NiRh2Se2 (Ibam) / r²SCAN / EFG tensor eigenvalue Vzz for Se -4.44 ×10²¹ V/m² / Se-site field-gradient asymmetry parameter 0.53
ScPd4Au (Cmmm) / r²SCAN / EFG tensor eigenvalue Vzz for Sc 0.51 ×10²¹ V/m² / Sc-site field-gradient asymmetry parameter 0.02 / Sc quadrupolar coupling constant CQ (absolute value) 2.70 MHz / highest-frequency Sc NQR line 0.578 MHz
CuCoHfS4 (Imma) / r²SCAN / EFG tensor eigenvalue Vzz for Cu 3.01 ×10²¹ V/m² / Cu-site field-gradient asymmetry parameter 0.97 / Cu quadrupolar coupling constant CQ (absolute value) 16.0 MHz / highest-frequency Cu NQR line 9.16 MHz / EFG tensor eigenvalue Vzz for Co -1.13 ×10²¹ V/m² / Co-site field-gradient asymmetry parameter 0.03
Ir3ZnGa2 (P4/mmm) / r²SCAN / EFG tensor eigenvalue Vzz for Zn 0.88 ×10²¹ V/m² / Zn-site field-gradient asymmetry parameter 0.00 / Zn quadrupolar coupling constant CQ (absolute value) 2.60 MHz / highest-frequency Zn NQR line 0.779 MHz / EFG tensor eigenvalue Vzz for Ga -0.23 ×10²¹ V/m² / Ga-site field-gradient asymmetry parameter 0.00
RbBaCrCl6 (P-31c) / r2SCAN+U+rVV10 / EFG tensor eigenvalue Vzz for Rb 1.82 ×10²¹ V/m² / Rb-site field-gradient asymmetry parameter 0.00 / Rb quadrupolar coupling constant CQ (absolute value) 5.87 MHz / highest-frequency Rb NQR line 2.93 MHz / EFG tensor eigenvalue Vzz for Ba 9.76 ×10²¹ V/m² / Ba-site field-gradient asymmetry parameter 0.00
La3BC2Br2 (Pnma) / r²SCAN / EFG tensor eigenvalue Vzz for B -2.43 ×10²¹ V/m² / B-site field-gradient asymmetry parameter 0.09 / B quadrupolar coupling constant CQ (absolute value) 2.38 MHz / highest-frequency B NQR line 1.19 MHz
KNbO(SeO3)2 (Cmc21) / r2SCAN+rVV10 / EFG tensor eigenvalue Vzz for K 4.01 ×10²¹ V/m² / K-site field-gradient asymmetry parameter 0.11 / K quadrupolar coupling constant CQ (absolute value) 5.85 MHz / highest-frequency K NQR line 2.93 MHz / EFG tensor eigenvalue Vzz for Nb -7.28 ×10²¹ V/m² / Nb-site field-gradient asymmetry parameter 0.14
C15 Laves phase BaPd2 (Fd-3m) / r²SCAN / EFG tensor eigenvalue Vzz for Ba 0.00 ×10²¹ V/m²
Ir4CuAl5 (P4/mmm) / r²SCAN / EFG tensor eigenvalue Vzz for Cu -1.46 ×10²¹ V/m² / Cu-site field-gradient asymmetry parameter 0.00 / Cu quadrupolar coupling constant CQ (absolute value) 7.78 MHz / highest-frequency Cu NQR line 3.89 MHz
Mg2Ti2Ir3 (R-3m) / r²SCAN / EFG tensor eigenvalue Vzz for Mg -1.36 ×10²¹ V/m² / Mg-site field-gradient asymmetry parameter 0.00 / Mg quadrupolar coupling constant CQ (absolute value) 6.54 MHz / highest-frequency Mg NQR line 1.96 MHz / EFG tensor eigenvalue Vzz for Ti 4.13 ×10²¹ V/m² / Ti-site field-gradient asymmetry parameter 0.00
CaLa2Zn8 (Immm) / r²SCAN / EFG tensor eigenvalue Vzz for Ca -1.22 ×10²¹ V/m² / Ca-site field-gradient asymmetry parameter 0.83 / Ca quadrupolar coupling constant CQ (absolute value) 1.20 MHz / highest-frequency Ca NQR line 0.239 MHz / EFG tensor eigenvalue Vzz for La -6.15 ×10²¹ V/m² / La-site field-gradient asymmetry parameter 0.81
Bi2MgAlO6 (P2_1/c) / r²SCAN / EFG tensor eigenvalue Vzz for Bi -14.5 ×10²¹ V/m² / Bi-site field-gradient asymmetry parameter 0.26 / Bi quadrupolar coupling constant CQ (absolute value) 148 MHz / highest-frequency Bi NQR line 24.6 MHz / EFG tensor eigenvalue Vzz for Mg 0.34 ×10²¹ V/m² / Mg-site field-gradient asymmetry parameter 0.96